Simulation summary

r²SCAN+rVV10 predicts that C3H14FGe2InN2O7 [P-1] has a carbon 2p occupation number per atom of 3.0, a C 2p-band center vs. VBM (occupied states) of -3.79 eV, an oxygen 2p occupation number per atom of 5.0, an O 2p-band center vs. VBM (occupied states) of -2.30 eV, a fluorine 2p occupation number per atom of 5.6 and a F 2p-band center vs. VBM (occupied states) of -3.84 eV. r²SCAN+rVV10 predicts that PdGeTe4 [P2/m] has a palladium 4d occupation number per atom of 9.1, an occupied Pd 4d band centre relative to E_F of -3.80 eV, a germanium 4s occupation number per atom of 1.7, an occupied Ge 4s band centre relative to E_F of -8.33 eV, a germanium 4p occupation number per atom of 2.5 and a tellurium 5s occupation number per atom of 1.9. r²SCAN+U+rVV10 gives Tl2MnCl2F2 [I4/mmm] a chlorine 3p occupation number per atom of 5.5, a Cl 3p-band center vs. VBM (occupied states) of -2.44 eV, a fluorine 2p occupation number per atom of 5.7 and a F 2p-band center vs. VBM (occupied states) of -3.97 eV. DFT (r2SCAN) gives Sc3Pt [Pnma] a scandium 3d occupation number per atom of 1.8, an occupied Sc 3d band centre relative to E_F of -1.56 eV, a platinum 5d occupation number per atom of 8.9 and an occupied Pt 5d band centre relative to E_F of -3.99 eV. DFT (r2SCAN) predicts that Ti2Nb10InSn3 [Pmmm] has an indium 5p occupation number per atom of 2.5, an occupied In 5p band centre relative to E_F of -2.48 eV, a tin 5s occupation number per atom of 1.2, an occupied Sn 5s band centre relative to E_F of -8.34 eV, a tin 5p occupation number per atom of 2.9 and an occupied Sn 5p band centre relative to E_F of -3.20 eV. r²SCAN+rVV10 gives FrCeCuTe3 [Cmcm] a cerium 5d occupation number per atom of 2.3, a cerium 4f occupation number per atom of 1.1, a Ce 4f-band center vs. VBM (occupied states) of -0.61 eV, a copper 3d occupation number per atom of 9.8, a Cu 3d-band center vs. VBM (occupied states) of -1.96 eV and a tellurium 5s occupation number per atom of 1.7. DFT (r2SCAN) gives Ba2Rh2Ir3B4 [Fmmm] a barium 5p occupation number per atom of 5.9, an occupied Ba 5p band centre relative to E_F of -12.89 eV, a rhodium 4d occupation number per atom of 8.3, an occupied Rh 4d band centre relative to E_F of -2.66 eV, an iridium 5d occupation number per atom of 7.9 and an occupied Ir 5d band centre relative to E_F of -3.15 eV. r²SCAN+U gives NaIn2MoF8 [C2/m] an indium 5s occupation number per atom of 0.8, an In 5s-band center vs. VBM (occupied states) of -3.87 eV, an indium 5p occupation number per atom of 0.8, an In 5p-band center vs. VBM (occupied states) of -3.45 eV, a molybdenum 4d occupation number per atom of 3.8 and a Mo 4d-band center vs. VBM (occupied states) of -2.63 eV. DFT (r2SCAN) gives Ga4SnO8 [C2/m] a gallium 4s occupation number per atom of 0.5, a Ga 4s-band center vs. VBM (occupied states) of -5.66 eV, a gallium 4p occupation number per atom of 0.7, a Ga 4p-band center vs. VBM (occupied states) of -3.37 eV, a tin 5s occupation number per atom of 0.6 and a Sn 5s-band center vs. VBM (occupied states) of -6.40 eV. DFT (r2SCAN) predicts that LaScCu2Ge2 [P-3m1] has a copper 3d occupation number per atom of 9.7, an occupied Cu 3d band centre relative to E_F of -3.51 eV, a germanium 4s occupation number per atom of 1.4, an occupied Ge 4s band centre relative to E_F of -8.91 eV, a germanium 4p occupation number per atom of 3.4 and an occupied Ge 4p band centre relative to E_F of -2.75 eV. DFT (r2SCAN) gives NbWRhIr [I-4m2] a niobium 4d occupation number per atom of 4.2, an occupied Nb 4d band centre relative to E_F of -2.80 eV, a tungsten 5d occupation number per atom of 4.8, an occupied W 5d band centre relative to E_F of -2.80 eV, a rhodium 4d occupation number per atom of 8.2 and an occupied Rh 4d band centre relative to E_F of -3.09 eV. r²SCAN+rVV10 gives AuIn6Bi2 [P2/m] a gold 5d occupation number per atom of 9.5, an occupied Au 5d band centre relative to E_F of -5.54 eV, an indium 5s occupation number per atom of 1.3, an occupied In 5s band centre relative to E_F of -5.30 eV, an indium 5p occupation number per atom of 1.8 and an occupied In 5p band centre relative to E_F of -3.58 eV. DFT (r2SCAN) predicts that SrZn2 [P63/mmc] has a zinc 3d occupation number per atom of 10 and an occupied Zn 3d band centre relative to E_F of -7.27 eV. DFT (r2SCAN) predicts that Ti3TaNb [C2/m] has a titanium 3d occupation number per atom of 2.9, an occupied Ti 3d band centre relative to E_F of -1.22 eV, a tantalum 5d occupation number per atom of 4.1, an occupied Ta 5d band centre relative to E_F of -1.74 eV, a niobium 4d occupation number per atom of 4.5 and an occupied Nb 4d band centre relative to E_F of -1.64 eV. r²SCAN+rVV10 gives TlAg2RuCl8 [P2/m] a thallium 6s occupation number per atom of 1.2, a Tl 6s-band center vs. VBM (occupied states) of -6.64 eV, a thallium 6p occupation number per atom of 1.2, a silver 4d occupation number per atom of 9.9, an Ag 4d-band center vs. VBM (occupied states) of -2.66 eV and a ruthenium 4d occupation number per atom of 6.6. DFT (r2SCAN) predicts that Zn4Ga5Al2 [C2/m] has a zinc 3d occupation number per atom of 9.9, an occupied Zn 3d band centre relative to E_F of -7.96 eV, a gallium 4s occupation number per atom of 1.3, an occupied Ga 4s band centre relative to E_F of -6.04 eV, a gallium 4p occupation number per atom of 2.2 and an occupied Ga 4p band centre relative to E_F of -4.14 eV. DFT (r2SCAN) predicts that IrAuZn2 [Cmmm] has an iridium 5d occupation number per atom of 8.5, an occupied Ir 5d band centre relative to E_F of -2.38 eV, a gold 5d occupation number per atom of 9.8, an occupied Au 5d band centre relative to E_F of -5.32 eV, a zinc 3d occupation number per atom of 10 and an occupied Zn 3d band centre relative to E_F of -7.46 eV. r²SCAN+rVV10 gives C6H4Cl2N2O [C2/c] a nitrogen 2p occupation number per atom of 3.5, a N 2p-band center vs. VBM (occupied states) of -4.85 eV, a chlorine 3p occupation number per atom of 5.0 and a Cl 3p-band center vs. VBM (occupied states) of -3.51 eV. r²SCAN+rVV10 gives K2TcBr5Cl [I4mm] a potassium 3p occupation number per atom of 6.0, a K 3p-band center vs. VBM (occupied states) of -12.41 eV, a technetium 4d occupation number per atom of 5.3, a Tc 4d-band center vs. VBM (occupied states) of -2.71 eV, a bromine 4p occupation number per atom of 5.4 and a Br 4p-band center vs. VBM (occupied states) of -1.72 eV. DFT (r2SCAN) gives InAlO3 [Pnma] an oxygen 2p occupation number per atom of 5.0 and an O 2p-band center vs. VBM (occupied states) of -2.21 eV. DFT (r2SCAN) gives Ca2InGe2 [P4/mbm] a germanium 4p occupation number per atom of 3.4 and an occupied Ge 4p band centre relative to E_F of -2.38 eV. DFT (r2SCAN) gives La2PtCuSi4 [Amm2] a lanthanum 5d occupation number per atom of 2.3, an occupied La 5d band centre relative to E_F of -2.80 eV, a lanthanum 4f occupation number per atom of 0.2, an occupied La 4f band centre relative to E_F of -1.95 eV, a platinum 5d occupation number per atom of 8.9 and an occupied Pt 5d band centre relative to E_F of -4.63 eV. DFT (r2SCAN) predicts that Sc2Ag4In3 [P-3m1] has an indium 5p occupation number per atom of 2.6 and an occupied In 5p band centre relative to E_F of -3.13 eV. DFT (r2SCAN) gives La4AlSi [R3m] a silicon 3p occupation number per atom of 2.8 and an occupied Si 3p band centre relative to E_F of -1.84 eV. r²SCAN+rVV10 predicts that C14H14N4O4 [P-1] has a nitrogen 2p occupation number per atom of 3.3 and a N 2p-band center vs. VBM (occupied states) of -4.11 eV. DFT (r2SCAN) gives Ca3Au7Sn4 [Imm2] a gold 5d occupation number per atom of 9.7, an occupied Au 5d band centre relative to E_F of -4.78 eV, a tin 5s occupation number per atom of 1.6, an occupied Sn 5s band centre relative to E_F of -7.71 eV, a tin 5p occupation number per atom of 3.2 and an occupied Sn 5p band centre relative to E_F of -3.29 eV. DFT (r2SCAN) predicts that Sr2Pd4SnSi3 [P-4m2] has a silicon 3p occupation number per atom of 3.0 and an occupied Si 3p band centre relative to E_F of -3.09 eV. r²SCAN+rVV10 predicts that C24H22O12P4Rb2 [P-1] has a phosphorus 3p occupation number per atom of 1.3, a P 3p-band center vs. VBM (occupied states) of -5.99 eV, an oxygen 2p occupation number per atom of 5.0 and an O 2p-band center vs. VBM (occupied states) of -3.54 eV. DFT (r2SCAN) predicts that Mn2CoSb [Imm2] has an antimony 5p occupation number per atom of 4.0 and an occupied Sb 5p band centre relative to E_F of -4.85 eV. r²SCAN+rVV10 predicts that C5H7NO5S [P2_1/c] has a carbon 2p occupation number per atom of 2.7, a C 2p-band center vs. VBM (occupied states) of -4.70 eV, a hydrogen 1s occupation number per atom of 0.6, a H 1s-band center vs. VBM (occupied states) of -6.38 eV, an oxygen 2p occupation number per atom of 4.8 and an O 2p-band center vs. VBM (occupied states) of -3.17 eV. r²SCAN+rVV10 predicts that C2H20GaNO14S2 [P21] has a nitrogen 2p occupation number per atom of 3.5, a N 2p-band center vs. VBM (occupied states) of -6.44 eV, a hydrogen 1s occupation number per atom of 0.5, a H 1s-band center vs. VBM (occupied states) of -6.05 eV, a gallium 4s occupation number per atom of 0.5 and a Ga 4s-band center vs. VBM (occupied states) of -7.71 eV. r²SCAN+U predicts that Gd2MnSbO7 [Imma] has a gadolinium 5d occupation number per atom of 1.1, a Gd 5d-band center vs. VBM (occupied states) of -4.26 eV, a gadolinium 4f occupation number per atom of 7.1, a Gd 4f-band center vs. VBM (occupied states) of -3.98 eV, a manganese 3d occupation number per atom of 4.9 and a Mn 3d-band center vs. VBM (occupied states) of -3.93 eV.